| Crystal | System | Functional | Remark | Integrated IR absorption intensity per cell, polarised along the surface normal [km/mol] |
|---|---|---|---|---|
| α-cristobalite SiO2(101) with a single-silanol density of 4.9 nm⁻² | band of the Si-H stretch of SiH2 bonded to two O (2 modes per cell) at the reacting site after the step O-SiH3* + H2O → O-SiH2(OH)* + H2 (earlier: SiH3(NiPr2) binds at O-H and loses NiPr2 as HNiPr2), 1.6 nm² cell | rev-vdW-DF2 | not checked against measurements; the product may have lower forms | 35 |
| otherwise hydrogen-covered silicon (110) face | band of the bend of SiH bonded to Ge and two Si (2 modes per cell) at the reacting site before the step SiH2Cl* → SiH* + HCl(g) (at two bonded surface atoms (Ge-SiH2Cl and Ge-H)), 1.3 nm² cell | rev-vdW-DF2 | not checked against measurements | 1.5 |